Simulation summary

MnAl<sub>2</sub>GeO<sub>6</sub> [#146], fixed MnAl<sub>2</sub>SnO<sub>6</sub> cell | r2SCAN meta-GGA | elastic constant C<sub>44</sub> 72.29 GPa | largest local magnetic moment (spin contribution) 4.320 Bohr magnetons | Poisson's ratio ν<sub>H</sub> in the Hill approximation 0.271 | polycrystalline longitudinal sound velocity 7.875 km s⁻¹ | transverse elastic wave velocity in the polycrystal 4.417 km s⁻¹ | Debye temperature Θ<sub>D</sub> from the average sound velocity 680.4 K
PdAu<sub>2</sub>Sn<sub>4</sub> [#166] | PET-OMat-S (machine-learned potential) | elastic constant C<sub>44</sub> 11.81 GPa | Poisson's ratio ν<sub>H</sub> in the Hill approximation 0.434 | polycrystalline longitudinal sound velocity 3.012 km s⁻¹ | transverse elastic wave velocity in the polycrystal 1.031 km s⁻¹ | Debye temperature Θ<sub>D</sub> from the average sound velocity 121.4 K
Gd<sub>4</sub>BiSbN<sub>4</sub> [#123], fixed Gd<sub>4</sub>BiSbO<sub>4</sub> cell | MACE-MPA-0 (machine-learned potential) | elastic constant C<sub>44</sub> 21.66 GPa | Poisson's ratio ν<sub>H</sub> in the Hill approximation 0.394 | polycrystalline longitudinal sound velocity 2.985 km s⁻¹ | transverse elastic wave velocity in the polycrystal 1.250 km s⁻¹ | Debye temperature Θ<sub>D</sub> from the average sound velocity 153.1 K
Pb<sub>3</sub>Hg<sub>2</sub>S<sub>5</sub> [#139] | DFT (PBEsol) | elastic constant C<sub>44</sub> 18.42 GPa | Poisson's ratio ν<sub>H</sub> in the Hill approximation 0.311 | polycrystalline longitudinal sound velocity 3.415 km s⁻¹ | transverse elastic wave velocity in the polycrystal 1.787 km s⁻¹ | Debye temperature Θ<sub>D</sub> from the average sound velocity 207.2 K
ZrNb<sub>3</sub>Mo<sub>3</sub>Al [#146] | MACE-MPA-0 (machine-learned potential) | elastic constant C<sub>44</sub> 76.75 GPa | Poisson's ratio ν<sub>H</sub> in the Hill approximation 0.353 | polycrystalline longitudinal sound velocity 5.401 km s⁻¹ | transverse elastic wave velocity in the polycrystal 2.573 km s⁻¹ | Debye temperature Θ<sub>D</sub> from the average sound velocity 333.1 K
Ti<sub>2</sub>Ir<sub>2</sub>In [#127] | MACE-MPA-0 (machine-learned potential) | elastic constant C<sub>44</sub> 61.00 GPa | Poisson's ratio ν<sub>H</sub> in the Hill approximation 0.323 | polycrystalline longitudinal sound velocity 4.503 km s⁻¹ | transverse elastic wave velocity in the polycrystal 2.302 km s⁻¹ | Debye temperature Θ<sub>D</sub> from the average sound velocity 300.9 K
Mg<sub>3</sub>Au<sub>4</sub>Al [#139] | PET-MAD-S 1.6 (machine-learned potential) | elastic constant C<sub>44</sub> 47.95 GPa | Poisson's ratio ν<sub>H</sub> in the Hill approximation 0.360 | polycrystalline longitudinal sound velocity 3.489 km s⁻¹ | transverse elastic wave velocity in the polycrystal 1.632 km s⁻¹ | Debye temperature Θ<sub>D</sub> from the average sound velocity 212.2 K
RuPt3Al4 [P4/mmm] | MACE-MPA-0 (machine-learned potential) | elastic constant C<sub>44</sub> 78.60 GPa | Poisson's ratio ν<sub>H</sub> in the Hill approximation 0.354 | polycrystalline longitudinal sound velocity 5.149 km s⁻¹ | transverse elastic wave velocity in the polycrystal 2.446 km s⁻¹ | Debye temperature Θ<sub>D</sub> from the average sound velocity 338.2 K
Ni<sub>5</sub>Pt<sub>3</sub> [#119] | MACE-MPA-0 (machine-learned potential) | elastic constant C<sub>44</sub> 110.4 GPa | Poisson's ratio ν<sub>H</sub> in the Hill approximation 0.329 | polycrystalline longitudinal sound velocity 4.829 km s⁻¹ | transverse elastic wave velocity in the polycrystal 2.440 km s⁻¹ | Debye temperature Θ<sub>D</sub> from the average sound velocity 347.6 K
HfMnIrGe [#216] | r2SCAN meta-GGA | elastic constant C<sub>44</sub> 85.01 GPa | Poisson's ratio ν<sub>H</sub> in the Hill approximation 0.319 | polycrystalline longitudinal sound velocity 4.918 km s⁻¹ | transverse elastic wave velocity in the polycrystal 2.538 km s⁻¹ | Debye temperature Θ<sub>D</sub> from the average sound velocity 346.0 K
MnPt<sub>4</sub>Ni<sub>4</sub> [#139] | PET-OMat-S (machine-learned potential) | elastic constant C<sub>44</sub> 96.74 GPa | Poisson's ratio ν<sub>H</sub> in the Hill approximation 0.323 | polycrystalline longitudinal sound velocity 4.351 km s⁻¹ | transverse elastic wave velocity in the polycrystal 2.224 km s⁻¹ | Debye temperature Θ<sub>D</sub> from the average sound velocity 312.5 K
TiCrMn<sub>2</sub>Rh<sub>12</sub> [#139] | PET-OMat-S (machine-learned potential) | elastic constant C<sub>44</sub> 179.6 GPa | Poisson's ratio ν<sub>H</sub> in the Hill approximation 0.172 | polycrystalline longitudinal sound velocity 5.577 km s⁻¹ | transverse elastic wave velocity in the polycrystal 3.510 km s⁻¹ | Debye temperature Θ<sub>D</sub> from the average sound velocity 482.1 K